PET-OMat-S+D3(BJ) (machine-learned potential) run on As2TeSeCl2 (P-1) (remark: doubtful: the cell and its end members may not have kept one structure) finished: mixing energy relative to AsSeCl and AsTeCl in the C2/m structure = 3.908 meV atom⁻¹